Formula & Symmetry & Theory & Shear modulus [GPa] & Young's modulus [GPa] \\
\hline
C15 GdFe2 & No. 227 & DFT-r2SCAN & 27 & 74 \\